Q: What does DFT (r2SCAN) give for interstitial H in Sc3Zr3Ni2 [Cm]?
A: The binding energy of a single interstitial H atom is 1.01 eV, the relaxation volume Ω_rel of an interstitial hydrogen atom is 3.0 Å3 and the net cell magnetic moment change ΔM for one added H atom is 0.00 μB.